First-principles data

When Ta2Nb4O15 (No. 8) is calculated with LAK (remark: doubtful: it includes the strain energy of another functional's geometry), the energy of mixing from Ta2O5 and Nb2O5 in the Cm structure is -5.903 meV/atom.